Calculated properties

Compound & Symmetry & System & Method & Remark & Result \\
\hline
amorphous oxide of Ga and Zn in the atomic ratio 5:1 & - & O atom (bonded to 3 Ga at 1.85 to 1.89 Å) (the highest in coupling of 3 such), defect-free, quenched sample 6 & HSE06 on r2SCAN geometries & such values missed their lab check; a learned potential made the glass & oxygen-17 quadrupolar coupling C_Q 6.63 MHz \\
TaN & P-62m & Cu on N's site & PBEsol on r2SCAN geometries & not checked against measurements; may not be converged with the cell's size & solution energy of Cu relative to bulk Cu and N$_2$ 7.32 eV \\
Se-doped InN (P63mc, 2.78% of N sites substituted, 8.9×10²⁰ cm⁻³) & - & periodic array of neutral dopants, at the undoped r2SCAN lattice, no spin-orbit coupling & HSE06 on r2SCAN geometries & this method missed its lab check & computed bandgap shift upon doping, measured between the host-like band edges -0.044 eV \\
the product complex of the gas-phase ligand exchange Pt(MeCp)(CH3)3 + SiH(CH3)3 → PtH(MeCp)(CH3)2 + Si(CH3)4 & - & singlet & ωB97M-V//ωB97X-D3(BJ) & not checked against measurements & enthalpy at 298 K with respect to the infinitely separated reactants -76.9 kJ mol⁻¹ \\
4H-silicon carbide & P6$_3$mc & Cl–H defect pair (Cl$_{\mathrm{C}}$–H$_{\mathrm{i}}$), on the hexagonal site of C, net spin 0 μB at charge 0 and 1 μB at charge -1 & HISS + one-dimensional multiphonon theory with HSE06 coupling & a lower electronic state was found; the carrier changes its orbital on the way; depends on the cell's size; such values missed their lab check badly, and real capture can be far faster & direct MPE electron capture cross section at room temperature (initial charge 0) 5.7e-16 cm² \\
wurtzite AlN & P63mc & Be on Al's site next to C on N's site, charge +1, spin 1/2, about Cs symmetry & DD-PBE0 on HSE06 geometries & this charge is never the stable one & combined contribution of all aluminum atoms to the net spin magnetisation 0.18 electrons; combined contribution of all beryllium atoms to the net spin magnetisation 0.00 electrons; combined contribution of all carbon atoms to the net spin magnetisation 0.56 electrons; combined contribution of all nitrogen atoms to the net spin magnetisation 0.26 electrons \\
amorphous oxide of Ga and Zn in the atomic ratio 2:1 & - & O atom (bonded to 2 Ga and 1 Zn; 3.34 Å from the defect) at an O vacancy (charge 0; the missing O was bonded to 2 Ga and 1 Zn; nearest metals Zn at 1.5 Å, Ga at 1.6 Å, Ga at 1.8 Å, Ga at 3.1 Å and Ga at 3.3 Å) & r2SCAN meta-GGA & such values missed their lab check; a learned potential made the glass & oxygen-17 quadrupolar coupling C_Q 4.67 MHz; electric-field-gradient (EFG) asymmetry η 0.29 \\
OH-covered a-SiO$_2$ with 4.1 OH nm⁻² & - & reaction O-H* + O-VOCl2* → (O)2VOCl* + HCl (later ligand exchange; following O-H* + VOCl3 → O-VOCl2* + HCl; the grafted V is bonded to one O of the surface), 1.45 nm² cell & r2SCAN+rVV10 & one patch of a glass that a learned potential made & R(H-Cl) in the transition-state geometry, new bond 1.56 Å; R(V-O) in the transition-state geometry, new bond 1.91 Å; TS bond length of the O–H bond that is cleaved 1.19 Å; TS bond length of the V–Cl bond that is cleaved 2.54 Å; lower bound on ν‡ (imaginary mode, absolute value) 331 cm-1 \\